First-principles data

Task: estimate the HISS result for a Si vacancy near the SiO₂/4H-SiC interface on the polar faces (model 4) (6.4 Å into the 4H-SiC from interface 2, the C face, (000-1), of 4H-SiC against SiO2, at a site bonded to 4 C) (remark: one site in one model; the same calculation in HSE06 missed its lab check).
Answer: -1/-2 trap level above the valence band edge of 4H-SiC 2.87 eV and -2/-3 trap level above the valence band edge of 4H-SiC 3.25 eV